Q: What does DFT-PBEsol give for the band of the rock of NH2 bonded to Si (mixed with the motion of the slab's own bonds; 3 modes per cell) at the reacting site before the step N-H* + Hf(NEtMe)4 → N-Hf(NEtMe)3* + HNEtMe on α-cristobalite SiO2(101) with 4.9 NH2 per nm² (1.6 nm² cell) (remark: not checked against measurements; one of several forms of this termination; rough, from few k-points)?
A: The total in-plane IR intensity per cell (both components added) is 450 km/mol.

Task: estimate the DFT-PBEsol result for the band of the antisymmetric deformation of CH3 bonded to Si (6 modes per cell) at the reacting site after the step Si-H* + SiMe3(NMe2) → Si-SiMe3* + HNMe2 on H-passivated Si(110) surface with one H bonded to each top-layer Si (1.3 nm² cell) (remark: not checked against measurements; the product may have lower forms; rough, from few k-points).
Answer: total in-plane IR intensity per cell (both components added) 49 km/mol